According to ωB97X-D3(BJ), the transition state of the gas-phase ligand exchange Ru(CH3)Cp(CO)2 + AlH3 → RuH(CH3)(CO)2 + AlH2Cp (spin multiplicity 1, reaction step 2/2) has a distance between the Ru and C atoms whose bond is broken in the reaction of 3.23 angstrom, a bond order (Mayer) of the Ru–C bond broken on going from reactants to products of 0.03, a distance between the Al and H atoms whose bond is broken in the reaction of 2.00 angstrom, a bond order (Mayer) of the Al–H bond broken on going from reactants to products of 0.22, a d(Ru–H) for the bond formed by the reaction of 1.62 angstrom and a bond order (Mayer) of the Ru–H bond formed on going from reactants to products of 0.68.
According to ωB97X-D3(BJ), gaseous Ru(CO)2 (name: dicarbonylruthenium) has a r(Ru-C) (center to ligand) of 1.795 angstrom and a bond angle ∠(C–Ru–C) of 86 degrees.
According to ωB97X-D3(BJ), the ligand redistribution RuF5(g) + Zn(C2H5)2(g) → Ru(C2H5)F4(g) + Zn(C2H5)F(g) has a newly formed Ru–C bond distance in product 1 of 2.05 angstrom, a Ru–C Mayer bond order in the first product (new bond) of 0.97, a net atomic charge of Ru in the first product by Hirshfeld partitioning of 0.87 e, a new Zn–F bond length in the second product of 1.76 angstrom, a Mayer bond index for the Zn-F bond formed in the second product of 0.79 and a Hirshfeld partial charge q(Zn) in the second product of 0.56 e.
According to ωB97X-D3(BJ), the reactant complex of the gas-phase ligand exchange RuCp2 + AlCl3 → RuCpCl + AlCpCl2 (S = 0) has a distance between the Ru and C atoms whose bond is broken in the reaction of 2.15 angstrom, a bond order (Mayer) of the Ru–C bond broken on going from reactants to products of 2.28, a distance between the Al and Cl atoms whose bond is broken in the reaction of 2.10 angstrom, a bond order (Mayer) of the Al–Cl bond broken on going from reactants to products of 1.17, a d(Ru–Cl) for the bond formed by the reaction of 5.04 angstrom and a bond order (Mayer) of the Ru–Cl bond formed on going from reactants to products of 0.00.
At the ωB97X-D3(BJ) level, the transition state of the gas-phase ligand exchange Ru(C2H5)Cp(CO)2 + SiH2Cl2 → RuHCp(CO)2 + SiHCl2CH2CH3 (on the S = 0 spin surface) shows a breaking Ru–C bond length of 2.35 angstrom, a bond order (Mayer) of the Ru–C bond undergoing cleavage of 0.41, a breaking Si–H bond length of 1.89 angstrom, a bond order (Mayer) of the Si–H bond undergoing cleavage of 0.26, a d(Ru–H) of the forming bond of 1.61 angstrom and a Mayer bond order between the bond-forming Ru and H atoms of 0.63.
At the ωB97X-D3(BJ) level, the reactant complex of the gas-phase ligand exchange Ru(CH3)Cp(CO)2 + AlH3 → RuHCp(CO)2 + AlH2(CH3) (S = 0) shows a distance between the Ru and C atoms whose bond is broken in the reaction of 2.13 angstrom, a bond order (Mayer) of the Ru–C bond broken on going from reactants to products of 0.88, a distance between the Al and H atoms whose bond is broken in the reaction of 1.59 angstrom, a bond order (Mayer) of the Al–H bond broken on going from reactants to products of 0.95, a d(Ru–H) for the bond formed by the reaction of 3.69 angstrom and a bond order (Mayer) of the Ru–H bond formed on going from reactants to products of 0.00.
According to ωB97X-D3(BJ), the transition state of the gas-phase ligand exchange Ru(EtCp)2 + AlCl3 → Ru(EtCp)Cl + Al(EtCp)Cl2 (spin multiplicity 1, reaction step 1/2) has a distance between the Ru and C atoms whose bond is broken in the reaction of 2.15 angstrom, a bond order (Mayer) of the Ru–C bond broken on going from reactants to products of 1.86, a distance between the Al and Cl atoms whose bond is broken in the reaction of 2.16 angstrom, a bond order (Mayer) of the Al–Cl bond broken on going from reactants to products of 0.88, a d(Ru–Cl) for the bond formed by the reaction of 2.89 angstrom and a bond order (Mayer) of the Ru–Cl bond formed on going from reactants to products of 0.22.
At the ωB97X-D3(BJ) level, gaseous RuMe3⁻ (singlet, anion of: trimethylruthenium) shows a r(Ru-C) (center to ligand) of 2.017 angstrom and a bond angle ∠(C–Ru–C) of 107 degrees.
According to ωB97X-D3(BJ), an intermediate of the gas-phase ligand exchange Ru(C2H5)Cp(CO)2 + AlCl3 → Ru(C2H5)Cl(CO)2 + AlCpCl2 (S = 0, new bonds formed and old bonds not yet broken) has a distance between the Ru and C atoms whose bond is broken in the reaction of 2.62 angstrom, a bond order (Mayer) of the Ru–C bond broken on going from reactants to products of 0.46, a distance between the Al and Cl atoms whose bond is broken in the reaction of 2.19 angstrom, a bond order (Mayer) of the Al–Cl bond broken on going from reactants to products of 0.82, a d(Ru–Cl) for the bond formed by the reaction of 2.48 angstrom and a bond order (Mayer) of the Ru–Cl bond formed on going from reactants to products of 0.45.
At the ωB97X-D3(BJ) level, the product complex of the gas-phase protolysis Ru(EtCp)2 + HI → Ru(EtCp)I + EtCpH (singlet; EtCpH: 1-ethylcyclopentadiene) shows a distance between the Ru and C atoms whose bond is broken in the reaction of 2.12 angstrom, a bond order (Mayer) of the Ru–C bond broken on going from reactants to products of 2.30, a distance between the H and I atoms whose bond is broken in the reaction of 2.70 angstrom, a bond order (Mayer) of the H–I bond broken on going from reactants to products of 0.00, a d(Ru–I) for the bond formed by the reaction of 2.69 angstrom and a bond order (Mayer) of the Ru–I bond formed on going from reactants to products of 0.80.
According to ωB97X-D3(BJ), an intermediate of the gas-phase reaction RuCp2 + SiF(OSiH3)3 → RuCpF + Si(OSiH3)3(cyclo[CHCHCHCHCH]) (singlet, with both the old and the new bonds; second reactant: a molecular model of a fluoride; surface modeled: silica) has a distance between the Ru and C atoms whose bond is broken in the reaction of 2.16 angstrom, a bond order (Mayer) of the Ru–C bond broken on going from reactants to products of 2.21, a distance between the Si and F atoms whose bond is broken in the reaction of 1.84 angstrom, a bond order (Mayer) of the Si–F bond broken on going from reactants to products of 0.61, a d(Ru–F) for the bond formed by the reaction of 2.10 angstrom and a bond order (Mayer) of the Ru–F bond formed on going from reactants to products of 0.32.
According to ωB97X-D3(BJ), the transition state of the gas-phase ligand exchange Ru(C2H5)Cp(CO)2 + SiCl4 → RuCpCl(CO)2 + SiCl3CH2CH3 (singlet path) has a breaking Ru–C bond length of 2.93 angstrom, a bond order (Mayer) of the Ru–C bond undergoing cleavage of 0.14, a breaking Si–Cl bond length of 2.53 angstrom, a bond order (Mayer) of the Si–Cl bond undergoing cleavage of 0.53, a d(Ru–Cl) of the forming bond of 3.12 angstrom and a Mayer bond order between the bond-forming Ru and Cl atoms of 0.26.
At the ωB97X-D3(BJ) level, the transition state of the gas-phase ligand exchange Ru(CH3)Cp(CO)2 + AlH3 → RuHCp(CO)2 + AlH2(CH3) (singlet path) shows a breaking Ru–C bond length of 2.78 angstrom, a bond order (Mayer) of the Ru–C bond undergoing cleavage of 0.25, a breaking Al–H bond length of 1.64 angstrom, a bond order (Mayer) of the Al–H bond undergoing cleavage of 0.65, a d(Ru–H) of the forming bond of 2.38 angstrom and a Mayer bond order between the bond-forming Ru and H atoms of 0.21.
At the ωB97X-D3(BJ) level, the product complex of the gas-phase protolysis Ru(EtCp)(dmpd) + N2H4 → Ru(NH2NH)(dmpd) + EtCpH (singlet; EtCpH: 1-ethylcyclopentadiene, dmpd: 2,4-dimethylpentadienyl) shows a distance between the Ru and C atoms whose bond is broken in the reaction of 2.19 angstrom, a bond order (Mayer) of the Ru–C bond broken on going from reactants to products of 1.27, a distance between the H and N atoms whose bond is broken in the reaction of 2.38 angstrom, a bond order (Mayer) of the H–N bond broken on going from reactants to products of 0.00, a d(Ru–N) for the bond formed by the reaction of 2.04 angstrom and a bond order (Mayer) of the Ru–N bond formed on going from reactants to products of 1.25.
At the ωB97X-D3(BJ) level, the gas-phase reaction RuCp2 + SiF(OSiH3)3 → RuCpF + Si(OSiH3)3(cyclo[CHCHCHCHCH]) (second reactant: a molecular model of a fluoride; surface modeled: silica) shows a distance between the Ru and C atoms of the reacting bond in the first reactant of 2.17 angstrom, a Mayer bond index for the Ru-C bond that reacts in the first reactant of 2.44, an atomic charge of Ru in the first reactant from Hirshfeld population analysis of 0.30 e, a length of the silicon–fluorine bond that reacts in the second reactant of 1.58 angstrom, a MBO of the reacting Si–F bond in reactant 2 of 1.22 and a Si Hirshfeld charge (reaction site, second reactant) of 0.63 e.
According to ωB97X-D3(BJ), the transition state of the gas-phase reaction Ru(C2H5)Cp(CO)2 + SiH(NH2)3 → RuHCp(CO)2 + Si(NH2)3(CH2CH3) (singlet path; second reactant: a molecular model of a hydride on nitride; surface modeled: silicon nitride) has a breaking Ru–C bond length of 2.20 angstrom, a bond order (Mayer) of the Ru–C bond undergoing cleavage of 0.60, a breaking Si–H bond length of 2.04 angstrom, a bond order (Mayer) of the Si–H bond undergoing cleavage of 0.14, a d(Ru–H) of the forming bond of 1.56 angstrom and a Mayer bond order between the bond-forming Ru and H atoms of 0.79.
According to ωB97X-D3(BJ), the transition state of the gas-phase ligand exchange Ru(EtCp)(dmpd) + Al(CH3)3 → Ru(EtCp)(CH3) + Al(dmpd)(CH3)2 (singlet path, step 1 of 2; dmpd: 2,4-dimethylpentadienyl) has a distance between the Ru and C atoms whose bond is broken in the reaction of 2.16 angstrom, a bond order (Mayer) of the Ru–C bond broken on going from reactants to products of 1.83, a distance between the Al and C atoms whose bond is broken in the reaction of 1.98 angstrom, a bond order (Mayer) of the Al–C bond broken on going from reactants to products of 1.03, a d(Ru–C) for the bond formed by the reaction of 3.37 angstrom and a bond order (Mayer) of the Ru–C bond formed on going from reactants to products of 0.04.
At the ωB97X-D3(BJ) level, the gas-phase protolysis RuCp2 + N2H4 → Ru(NH2NH)Cp + CpH shows a distance between the Ru and C atoms of the reacting bond in the first reactant of 2.17 angstrom, a Mayer bond index for the Ru-C bond that reacts in the first reactant of 2.44, an atomic charge of Ru in the first reactant from Hirshfeld population analysis of 0.30 e, a length of the hydrogen–nitrogen bond that reacts in the second reactant of 1.02 angstrom and a MBO of the reacting H–N bond in reactant 2 of 0.99.